First-principles data

Sn2Pb2SrBa (P2/m) by r2SCAN+rVV10 -> average volume per atom 34.8 A^3/atom
Sn2PdCo2 (I4/mmm) by r²SCAN -> average volume per atom 16.9 A^3/atom
TcBa2LiO6 (Fm-3m) by r²SCAN -> average volume per atom 13.2 A^3/atom
SnMg4B2 (C2/m) by r²SCAN -> average volume per atom 17.2 A^3/atom
Mn2HfC2 (R-3m) by r²SCAN -> average volume per atom 11.3 A^3/atom
Ta4Li3S8 (P-3m1) by r2SCAN+rVV10 -> average volume per atom 16.3 A^3/atom
Li2Ru2Ge2B (I4/mmm) by r²SCAN -> average volume per atom 15.3 A^3/atom
Mo9Ge (P2_1/m) by r²SCAN -> average volume per atom 15.5 A^3/atom
CuHfTaTe5 (P21/m) by r2SCAN+rVV10 -> average volume per atom 28.0 A^3/atom
Cr2ZnN (P63/mmc) by r²SCAN -> average volume per atom 11.6 A^3/atom
Fe3Li2N3 (Cm) by r²SCAN -> average volume per atom 9.9 A^3/atom
InFeCeCl6 (P4_2nm) by r2SCAN+U -> average volume per atom 29.9 A^3/atom
RuCaBa2Sb3 (P-1) by r²SCAN -> average volume per atom 33.3 A^3/atom
CuAg2SbO4 (C2/m) by r2SCAN+rVV10 -> average volume per atom 13.0 A^3/atom
Cd3Na2S6 (P-4m2) by r2SCAN+rVV10 -> average volume per atom 24.4 A^3/atom
ZrPdF8 (Pca2_1) by r2SCAN+rVV10 -> average volume per atom 12.9 A^3/atom